DFT results

DD-RSH-CAM with spin-orbit coupling run on Bi2O3 (No. 77) finished: calculated excess of the least direct gap over the band gap by DD-RSH-CAM = 0.45 eV
r2SCAN run on Co2SiO4 (Fddd) finished: energy of formation = -1.86 eV/atom; vs experiment: Co2SiO4 (Pnma): formation enthalpy -353 kcal/mol (single crystal, 298 K)
r2SCAN run on Ga5Ge2 (No. 39), non-spin-polarized finished: calculated least direct gap = 0.53 eV
r2SCAN+U run on Mo5GdO8 (No. 14) finished: volume = 12.7 Å³/atom
r2SCAN run on ordered Sc0.75In0.25N (No. 65) finished: net moment = 0.00 μB/atom
r2SCAN+rVV10 run on MgBaSb2 (No. 187) finished: volume = 34.3 Å³/atom
r2SCAN+rVV10 run on LuCuS2 (P21/c) finished: net moment = 0.00 μB/atom
r2SCAN run on Ti3Cr3Ge2Si (P-62m), (11-21) surface finished: surface energy = 1.98 J/m2
r2SCAN+U run on V2Fe4CdO12 (No. 160) finished: net moment = 0.00 μB/atom
r2SCAN run on ZrZn3S5 (No. 51) finished: density = 4.05 g/cm³, energy above competing phases = 65 meV/atom, cohesive energy = 3.95 eV/atom
r2SCAN+rVV10 run on SiSe3 (No. 9) finished: calculated band gap = 1.83 eV
r2SCAN+U run on MoIn2O5 (No. 14) finished: density = 6.91 g/cm³, energy above competing phases = 75 meV/atom
r2SCAN+U run on Cu2ZnMnAs2O8 (No. 12) finished: volume = 11.4 Å³/atom
HSE06 run on ordered Cs2Te0.5S2.5 (No. 11) finished: calculated band gap = 2.40 eV
r2SCAN run on Mn4ThC4(110) (No. 87) finished: work function = 3.44 eV
r2SCAN run on CaBr2O6(111) (No. 43) finished: surface energy = 0.35 J/m2
r2SCAN run on OsNaO3 (No. 62) finished: energy of formation = -1.44 eV/atom
r2SCAN+rVV10 run on ZnTi2GeS6 (Pm) finished: volume = 20.1 Å³/atom
r2SCAN run on Zr2Th3Sb2S (No. 123) finished: bulk modulus = 99 GPa
PBEsol+DMFT at 600 K with a fixed double counting, paramagnetic run on GaCo2Ge (No. 187), double counting: fixed, bands: pbesol, kelvin: 600 finished: paramagnet's gap by DMFT = 0.0 eV, mass enhancement by DMFT = 1.80, electronic heat capacity coefficient γ by DMFT, per formula unit = 26.8 mJ/(mol K²), lasting local moment by DMFT = 0.40 μB, largest instantaneous local moment along one axis by DMFT = 1.42 μB
r2SCAN run on Fe2Pd3Pt3 (R-3m) finished: density = 14.50 g/cm³, energy above competing phases = -3 meV/atom, cohesive energy = 5.07 eV/atom, states at Fermi level = 0.60 per eV per atom
r2SCAN+rVV10 run on WO7N2 (No. 4) finished: volume = 13.1 Å³/atom
r2SCAN run on BaIn2O4 (Fd-3m) finished: density = 6.36 g/cm³, energy above competing phases = 65 meV/atom, cohesive energy = 4.69 eV/atom
r2SCAN run on Al2SrBa2N4 (No. 62) finished: net moment = 0.00 μB/atom